Compound  Symmetry  System  Method  Result
CrOBr  -  sheet  DFT (PBEsol)  electron affinity 4.71 eV
AgGaC  F-43m  -  DFT (PBEsol)  density of states within about 0.2 eV of the Fermi level 0.187 states/eV per atom; mean Fermi velocity 6.333 10⁵ m/s